Computed values

(100)-oriented FeNi3 surface (No. 129), 3.7 Å thick | BLYP | DOS within ~0.2 eV of E_F 1.439 states/eV per atom | spin polarization around the Fermi energy -76.89 % | maximum spin magnetic moment on a single atom 2.920 μB